Computed values

* gaseous La(iPr-fmd)2, name: bis(N,N'-diisopropylformamidinato)lanthanum: B2GP-PLYP-D3(BJ)//ωB97X-D3(BJ) (remark: not checked against measurements) vertical ionization energy 4.16 eV, adiabatic IP 3.96 eV, EA_adiab 0.18 eV, anion VDE 0.27 eV
* gaseous RuO3F2, name: difluorotrioxoruthenium: B2GP-PLYP-D3(BJ)//ωB97X-D3(BJ) (remark: not checked against measurements) vertical ionization energy 13.60 eV, EA_adiab 4.46 eV, anion VDE 5.58 eV